{"compound": "CrFeIr2", "space_group": "Pmm2", "method": "r2SCAN meta-GGA", "stiffness coefficient c11 [GPa]": 363, "stiffness coefficient c12 [GPa]": 113, "stiffness coefficient c13 [GPa]": 150, "stiffness coefficient c22 [GPa]": 452, "stiffness coefficient c23 [GPa]": 130, "stiffness coefficient c33 [GPa]": 409}
{"compound": "orthorhombic LaMn2B6", "space_group": "Immm", "method": "r2SCAN meta-GGA", "stiffness coefficient c11 [GPa]": 421, "stiffness coefficient c12 [GPa]": 95.6, "stiffness coefficient c13 [GPa]": 58.5, "stiffness coefficient c22 [GPa]": 336, "stiffness coefficient c23 [GPa]": 99.2, "stiffness coefficient c33 [GPa]": 477}
{"compound": "monoclinic Cu2HgSnSeS3", "space_group": "Cm", "method": "r2SCAN meta-GGA", "stiffness coefficient c46 [GPa]": -0.1}
{"compound": "monoclinic ZrNbO4", "space_group": "C2/m", "method": "r2SCAN meta-GGA", "stiffness coefficient c46 [GPa]": -11.1}